* rock-salt KCl (space group No. 225), oxygen-for-chlorine substitution (O<sub>Cl</sub>), 6.25% O: r2SCAN meta-GGA cell spin magnetic moment 0.997 μB, largest atomic spin magnetic moment 0.781 μB
* TiRhGe (space group No. 194): DFT (PBEsol) (remark: without LO-TO splitting) highest-frequency Γ mode without LO–TO splitting 317 1/cm
* Pd<sub>8</sub>In (space group No. 139): HSE06 hybrid DFT mean atomic volume 15.4 Å³ per atom
* CsK<sub>2</sub>RhO<sub>2</sub> (space group No. 139), neutral potassium antisite on the cesium site (K<sub>Cs</sub>), 30-atom cell: HSE06 hybrid DFT calculated max. energy gap near E<sub>F</sub> 2.713 eV, calculated energy gap between occupied and unoccupied states 2.713 eV, cell spin magnetic moment 10 μB, largest atomic spin magnetic moment 1.249 μB
* Pd<sub>2</sub>AuBi<sub>4</sub> (space group No. 166), neutral palladium vacancy (V<sub>Pd</sub>), 28-atom cell: optPBE-vdW mean density of states in a window of roughly ±0.4 eV centred on E<sub>F</sub> 0.456 states/eV per atom
* CdSe (space group Fm-3m): r²SCAN+D3(BJ) calculated energy gap between occupied and unoccupied states 0.021 eV
* GaAl<sub>4</sub>Sb<sub>5</sub> (space group No. 82), neutral copper interstitial defect (Cu<sub>i</sub>), 30-atom cell: AK13 cell spin magnetic moment 1.002 μB, largest atomic spin magnetic moment 0.173 μB
* kotulskite (PdTe), neutral tellurium antisite on the palladium site (Te<sub>Pd</sub>), 32-atom cell, Te-rich: optB88-vdW (remark: doubtful: it includes the strain energy of another functional's geometry) defect formation energy 1.95 eV
* ScSbO<sub>4</sub> (space group No. 14): SCAN+rVV10 (remark: doubtful: it includes the strain energy of another functional's geometry) formation energy from the elements -2.66 eV/atom
* CaMgTi<sub>2</sub>O<sub>6</sub> (space group No. 31): r2SCAN meta-GGA calculated band-gap energy 3.00 eV
* GaAlSeS (space group P-3m1): r²SCAN+D3(BJ) mean atomic volume 23.2 Å³ per atom
* Ba<sub>5</sub>Bi<sub>2</sub>O<sub>2</sub> (space group No. 123), neutral barium vacancy (V<sub>Ba</sub>) (13-fold site), 36-atom cell: r2SCAN meta-GGA (remark: doubtful) cell spin magnetic moment 0.487 μB, largest atomic spin magnetic moment 0.058 μB